Calculated properties

Formula  Symmetry  Method  Br 4p electron count per atom (filled states)  VBM-referenced center of mass of the occupied Br 4p partial DOS [eV]
C₁₄H₁₄Br₄O₅  P1̄, No. 2  r2SCAN+rVV10  5.0  -2.78